Al(CH₃)BrCl/Al₃Ti(110) (Al-terminated)
functional: rev-vdW-DF2
nearest surface Ti distance from adsorbate Al: 2.80 Å
minimum Al-Al bond length between adsorbate and surface: 2.97 Å
nearest surface Al distance from adsorbate Br: 2.50 Å
nearest surface Al distance from adsorbate Cl: 2.34 Å
Al–Br bond distance in the adsorbate: 2.62 Å
Al–C bond distance in the adsorbate: 1.98 Å

Al(C₂H₅)I adsorbed on the Al-terminated (110) surface of γ-TiAl
functional: rev-vdW-DF2
remark: some starts fell apart, so it may be short-lived
nearest surface Ti distance from adsorbate Al: 2.65 Å
minimum Al-Al bond length between adsorbate and surface: 2.85 Å
nearest surface Al distance from adsorbate I: 2.74 Å
Al–C bond distance in the adsorbate: 2.00 Å
r_max(C–H), adsorbate-internal bonds: 1.11 Å
C–C bond distance in the adsorbate: 1.53 Å